Crystal; System; Method; Voronoi atomic spin population ρ [electrons]
diamond cubic silicon; iron at an interstitial site (Fe_i), charge 0, spin 1, about Td symmetry, nucleus: Si with 4 Si at 2.35 to 2.38 Å and 1 Fe at 2.74 Å, 2.74 Å from the atom with the most spin, mean of 6 alike; PBEsol on HSE06 geometries; -0.011